r2SCAN gives the (213) surface of Zn8AlSi7Sb16 in I-4 a specific surface energy of 0.68 J m-2.